First-principles data

| crystal | space group | case | method | remark | specific surface energy [J m⁻²] |
|---|---|---|---|---|---|
| TiSrSb2 (11-20) surface | R-3m, #166 | 8.2-Å-thick slab | PET-OMAD-S (machine-learned potential) | - | 0.67 |
| ZnAg3Y4 (110) surface | P4/mmm, #123 | 10.1-Å-thick slab | HSE06 | doubtful: it includes the strain energy of another functional's geometry | 1.09 |
| ordered GaAs0.8Sb0.2 (100) surface | I-4, #82 | 13.6-Å-thick slab | PBEsol | - | 0.90 |
| Al4PdSi (110) surface | I4_1/amd, #141 | 6.3-Å-thick slab | TM | doubtful: it includes the strain energy of another functional's geometry | 1.31 |
| TiNbCAs | P-3m1 | (11-20) surface, 6.5 Å film | r2SCAN | - | 2.29 |
| AlRh4 (110) surface | I4/m, #87 | 4.2-Å-thick slab | PET-OMAD-S (machine-learned potential) | - | 2.71 |
| ScYAsTe (11-20) surface | R3m, #160 | 4.0-Å-thick slab | HSE06 | doubtful: it includes the strain energy of another functional's geometry | 0.93 |
| Sc2Te3 (scandium(III) telluride) | Immm, #71 | (010) facet, 8.7-Å-thick slab | HISS | doubtful: it includes the strain energy of another functional's geometry | 0.31 |